formula; space group; case; functional; remark; result; lab value
TiTe; P4/nmm; -; MS-B86bl; -; "density of states within about 0.2 eV of the Fermi level 0.649 states/eV per atom; mean Fermi velocity 2.346 10⁵ m/s"; -
cubic perovskite BaNbO3; Pm-3m; -; optB88-vdW; -; density of states within about 0.4 eV of the Fermi level 0.251 states/eV per atom; -
IrCuB; Fdd2; V_Cu (q = 0) defect, 24 atoms per supercell, pure elements as reference; DFT-r2SCAN; doubtful: it includes the strain energy of another functional's geometry; formation energy 0.68 eV; -
BaMgF4; Cmc21; (010) face, 21.9 Å thick; BEEF-vdW; doubtful: it includes the strain energy of another functional's geometry; surface energy 0.39 J/m²; -
ordered In0.2Ga0.2Al0.6N; Cm; Si_Al defect (site 2 of 3), sublattice concentration 1/9; vdW-DF2; doubtful: it includes the strain energy of another functional's geometry; substitution energy 2.61 eV; -
TaWMo2; Imm2; -; DFT-HSE06; -; "density of states within about 0.2 eV of the Fermi level 0.340 states/eV per atom; mean Fermi velocity 8.643 10⁵ m/s"; -
CsScGeBr6; P312; (11-20) face, 10.5 Å thick; DFT-PBEsol; -; electron affinity 3.52 eV; -
LaTlI; -; I_Tl (q = 0) defect in a sheet, supercell size: 24 atoms; BEEF-vdW; doubtful; work function 4.28 eV; -
Mg3V2O8; Cmce; H substituting for O (site 1 of 3), 1 in 16; DFT-HSE06; doubtful; computed widest gap near the Fermi level 2.579 eV; undoped Mg3V2O8 (Cmce): optical gap 3.85 eV (fundamental absorption boundary, optical absorption)
Mg2MnNi3; P63/mmc; V_Mn (q = 0) defect, 36 atoms per supercell, pure elements as reference; PET-OMat-S (machine-learned potential); -; formation energy 1.43 eV; -
MnPd4Pt; C2/m; -; DFT-r2SCAN; not the ground state; "mean distance from Pt to its 12 nearest neighbours 2.763 Å; mean distance from Pd to its 12 nearest neighbours 2.766 Å"; -
AuSnSb; F-43m; Cu_i (q = 0) defect, supercell size: 24 atoms; DFT-r2SCAN; -; density of states within about 0.4 eV of the Fermi level 0.349 states/eV per atom; -
LiMgN; F-43m; (110) face, 5.3 Å thick; DFT-r2SCAN; -; ionization potential 4.03 eV; -
FrTlCl3; Fm-3m; -; r2SCAN+D4; -; volume 34.7 Å³ per atom; -
NiCu4; I4/m; (110) face, 7.9 Å thick; EAM (force field); -; surface energy 2.39 J/m²; -
La2Au2Ga; P4/mbm; (100) surface, 7.9 Å film; DFT-r2SCAN; -; work function 3.13 eV; -